Simulation summary

crystal, case, functional, remark, result
hydroxylated m-ZrO₂(1̄11) slab with 4.5 bridge-bonded OH per nm² of surface, "Cl atom (bonded to Zr of the surface; accepting an H bond from O) of reacted HfCp2Cl2 (split into C10H10ClHf (on O) and Cl (on Zr)), adsorption density 0.75 nm⁻²", r2SCAN+rVV10, other products may be lower, bond length Cl-Zr (to the surface) 2.56 Å; hydrogen-bond length from H to its acceptor (accepted from O) 2.41 Å; height above the adsorbate-free surface's top heavy atom 0.9 Å
pristine am-Al₂O₃ surface, "Cl atom (bonded to Zr; 1.7 Å above the adsorbate-free surface's top heavy atom) of intact adsorbed ZrCl4, adsorption density 0.90 nm⁻²", r2SCAN+rVV10, "one small patch, and a learned potential made the glass; at best metastable, as a reacted form is lower", bond length Cl-Zr 2.37 Å